Calculated properties

MgScV2N [P4/mmm] was studied in PBEsol+DMFT, where its largest lasting moment of a d shell in the paramagnet equals 0.570 μB, its largest instantaneous moment of a d shell equals 2.022 μB and its mass enhancement of the quasiparticles equals 1.552. tetrataenite (NiFe) was studied in PBEsol+DMFT, where its largest lasting moment of a d shell in the paramagnet equals 2.226 μB and its largest instantaneous moment of a d shell equals 2.579 μB. Cu2MnSiSe4 [I-42m] ((001) in-plane biaxial strain of +0.8%) was studied in PBEsol+DMFT, where its largest lasting moment of a d shell in the paramagnet equals 4.828 μB and its largest instantaneous moment of a d shell equals 4.846 μB. LaZrPd2Ge2 [P-3m1] was studied in PBEsol+DMFT, where its largest lasting moment of a d shell in the paramagnet equals 0.011 μB, its largest instantaneous moment of a d shell equals 0.787 μB and its mass enhancement of the quasiparticles equals 1.010.